According to r2SCAN+rVV10, a freestanding ZrO2 membrane with (110) faces and 8 cation layers, derived from the polar oIII polymorph (Pca2_1) (polar axis c, with 3 HCl taken up on each face per 37 Å² cell) (remark: not checked against measurements) has an avg. bond length of surface Cl (bound to 1 cation) of 2.53 angstrom, a mean net atomic charge from Bader analysis for surface chlorine bound to 1 cation of -0.66 e, a mean cation–Cl bond length for 2-coordinate Cl at the surface of 2.62 angstrom, a mean QTAIM charge of surface Cl with 2 nearest-neighbour cations of -0.69 e, a mean cation–O bond length for 3-coordinate O at the surface of 2.09 angstrom and a mean QTAIM charge of surface O with 3 nearest-neighbour cations of -1.30 e.